Calculated properties

1. Al3GaN3P (Cm, #8): GGA-PBEsol transverse speed of sound in a polycrystal 4.522 km/s, elastic Debye temperature 640.3 K
2. PdRb2AsP (P2_1/m, #11): GGA-PBEsol transverse speed of sound in a polycrystal 1.630 km/s, elastic Debye temperature 176.1 K
3. ZnMgGeSe2S2 (C2, #5): r²SCAN transverse speed of sound in a polycrystal 2.437 km/s, elastic Debye temperature 281.9 K
4. H4MgCdO4 (P1, #1): GGA-PBEsol transverse speed of sound in a polycrystal 2.617 km/s, elastic Debye temperature 424.4 K
5. Ti2HfO (Cmmm, #65): HSE06 transverse speed of sound in a polycrystal 3.724 km/s, elastic Debye temperature 503.5 K
6. Hg2ZnMgS4 (Cm, #8): r²SCAN transverse speed of sound in a polycrystal 1.869 km/s, elastic Debye temperature 218.8 K
7. MgCa3Se4 (Pm-3m, #221): PET-OMAD-S (machine-learned potential) transverse speed of sound in a polycrystal 2.942 km/s, elastic Debye temperature 336.0 K
8. AuCuPd8 (Cmmm, #65): EAM (force field) transverse speed of sound in a polycrystal 1.928 km/s, elastic Debye temperature 264.7 K